Computed values

When the orthorhombic CuBiSF2(100) surface (Cmcm) (d_slab = 3.8 Å) is calculated with HSEsol, the conduction band minimum below the vacuum level is 2.9 eV.
We ran r2SCAN+D3(BJ) on the orthorhombic KNa2P(010) surface (Pmmn) (d_slab = 12.8 Å) and found that its conduction band minimum below the vacuum level is 1.9 eV.
We ran hybrid DFT (HSE06) on the orthorhombic Cd2OSe(110) surface (Cmc21) (d_slab = 10.8 Å) (remark: doubtful: the cells may differ in a second way, such as a distortion that only some of them made, so their differences needn't come from the stated change) and found that its conduction band minimum below the vacuum level is 4.6 eV.
When the (010) surface of Sc4BBrCl4 (C2/m) (3.6 Å film) is calculated with DFT (r2SCAN), the conduction band minimum below the vacuum level is 2.6 eV.
We ran DFT (LDA) on the orthorhombic Cd2SSe(100) surface (Pmmn) (d_slab = 7.8 Å) and found that its conduction band minimum below the vacuum level is 5.4 eV.
When a film with its surfaces parallel to the (100) planes of Pb2SnS3 (roughly 8 Å in thickness, a {110} face of the cubic parent, outermost lead substituted with cadmium) is calculated with hybrid DFT (HSE06), the conduction band minimum below the vacuum level is 3.8 eV.
We ran DFT (r2SCAN) on the rhombohedral CaGeO3(11-20) surface (R-3) (d_slab = 7.7 Å) and found that its conduction band minimum below the vacuum level is 2.9 eV.
When the monoclinic BaScAuSe3(010) surface (P21/m) (d_slab = 8.1 Å) is calculated with DFT (LDA), the conduction band minimum below the vacuum level is 3.5 eV.